Calculated properties

According to r²SCAN, YC (space group P63/mmc) has a formation energy of 0.15 eV/atom. According to PBEsol, W$_6$Hf$_7$O$_{30}$ (space group P3, no. 143) (remark: doubtful: two programs disagree under PBEsol) has a formation energy of -2.74 eV/atom. According to PET-OMAD-S+D3(BJ) (machine-learned potential), InCd$_2$LiSe$_4$ (space group I$\bar{4}$2m, no. 121) has a formation energy of -0.64 eV/atom. At the HSE06 level, CoSc$_2$SiGe (space group C2/m, no. 12) shows a formation energy of -0.79 eV/atom.